Computed values

r2SCAN meta-GGA gives Dy2ZnS4 (space group Pnma) a mean longitudinal polar phonon of 36 meV.
r2SCAN meta-GGA predicts that half-Heusler VCoSn has a mean longitudinal polar phonon of 40 meV.
r2SCAN meta-GGA gives LaAgO3 (space group Pbcm, #57) a mean longitudinal polar phonon of 46 meV.
r2SCAN meta-GGA predicts that GaPO3Se (space group P1) has a mean longitudinal polar phonon of 60 meV.
r2SCAN meta-GGA predicts that MgZrN2 (space group Pnma, #62) has a mean longitudinal polar phonon of 79 meV.
r2SCAN meta-GGA gives luzonite-type In0.25Ga0.75N a mean longitudinal polar phonon of 84 meV.
r2SCAN+rVV10 and r2SCAN predicts that Ga2GeTe (space group I-42d, #122) has a mean longitudinal polar phonon of 23 meV.
r2SCAN+rVV10 and r2SCAN predicts that gamma-gallium selenide has a mean longitudinal polar phonon of 31 meV.
r2SCAN+rVV10 and r2SCAN predicts that WMo2Se2S4 (space group P3m1) has a mean longitudinal polar phonon of 37 meV.
r2SCAN meta-GGA gives cubic lanthanum gallate a mean longitudinal polar phonon of 58 meV.
r2SCAN meta-GGA gives Ba4AgAuO6 (space group Cmcm) a mean longitudinal polar phonon of 37 meV.
r2SCAN meta-GGA predicts that CaIn2P2 (space group P63/mmc, #194) has a mean longitudinal polar phonon of 39 meV.
r2SCAN+rVV10 and r2SCAN predicts that Sr5N2Se2 (space group C2/m, #12) has a mean longitudinal polar phonon of 34 meV.
r2SCAN meta-GGA gives BaCa2Ti2H14 (space group I4/mmm, #139) a mean longitudinal polar phonon of 63 meV.
r2SCAN meta-GGA gives Ca4Hf4O11 (space group Pm, #6) a mean longitudinal polar phonon of 65 meV.
r2SCAN meta-GGA gives Ag2Sc2TiS6 (space group P-31m, #162) a mean longitudinal polar phonon of 36 meV.
r2SCAN+rVV10 and r2SCAN gives PbBi4Te7 (space group P-3m1) a mean longitudinal polar phonon of 15 meV.
r2SCAN meta-GGA predicts that scheelite-type lutetium orthovanadate (space group I41/a, #88) has a mean longitudinal polar phonon of 63 meV.
r2SCAN+rVV10 and r2SCAN gives silver aluminum telluride (AgAlTe2) (space group Pmn21, #31) a mean longitudinal polar phonon of 29 meV.
r2SCAN meta-GGA predicts that Mg3AsN (space group P4/mbm, #127) has a mean longitudinal polar phonon of 43 meV.
r2SCAN+rVV10 and r2SCAN predicts that Zn3In2Te6 (space group R3, #146) has a mean longitudinal polar phonon of 20 meV.
r2SCAN meta-GGA gives Sc3AlO6 (space group R-3) a mean longitudinal polar phonon of 90 meV.
r2SCAN+rVV10 and r2SCAN gives MgGa2Te4 (space group I-4, #82) a mean longitudinal polar phonon of 26 meV.
r2SCAN meta-GGA gives BaSmCuS3 (space group Cmcm, #63) a mean longitudinal polar phonon of 30 meV.